Simulation summary

According to PBEsol, CdHgZn₂Te₄ (space group No. 8) has an energy of formation of -0.3 eV/atom.

According to r2SCAN, SrPt₂As₂ (space group No. 14) has an energy of formation of -0.9 eV/atom.